DFT results

Calculations on CsRbInBiI6 (space group F-43m, #216) with r2SCAN (remark: doubtful: the cell and its end members may not have kept one structure) yield an enthalpy of mixing ΔH_mix from the Fm-3m end members Cs2InBiI6 and Rb2InBiI6 of 0.046 meV/atom.

With PET-OMat-S (machine-learned potential), we obtain for the (010) Au3Ge2 surface (space group P-1, #2) (5.3 Å thick film) a surface formation energy of 0.44 J m-2.

Calculations on the Zn_Al defect in ZrPt3Al2 (space group P63/mmc, #194) (1 of 12 replaced) with LDA yield an average DOS within approximately ±0.4 eV of the Fermi level of 0.403 states/eV per atom.

With PBEsol, we obtain for the V_Ba^{0} defect in Ba2TaAs3 (space group Cmcm, #63) (supercell size: 24 atoms) an average DOS within approximately ±0.4 eV of the Fermi level of 0.230 states/eV per atom.